Q: What does r2SCAN give for Ba1 Ga3 Ru1 (space group Cmcm)?
A: The magnetic moment is 0.00 μB per atom.

Task: estimate the r2SCAN result for Ga1 In2 Sc3 (space group P4/mmm) (remark: the magnetic order is undecided).
Answer: magnetic moment 0.00 μB per atom

Q: What does r2SCAN give for Ag8 Al2 Ga1 (space group P21/m)?
A: The magnetic moment is 0.00 μB per atom.

Task: estimate the r2SCAN result for C32 Pt1 Si31 V64 (space group P-6m2).
Answer: magnetic moment 0.00 μB per atom